Computed values

- orthorhombic ordered Mn<sub>2</sub>IrRh<sub>2</sub>PtAl<sub>1.5</sub>Ga<sub>0.5</sub> (space group Fmm2, No. 42): N12 (remark: doubtful: it includes the strain energy of another functional's geometry) mixing enthalpy with respect to P-4m2 Mn<sub>2</sub>IrRh<sub>2</sub>PtAl<sub>2</sub> and P-4m2 Mn<sub>2</sub>IrRh<sub>2</sub>PtGa<sub>2</sub> -0.492 meV per atom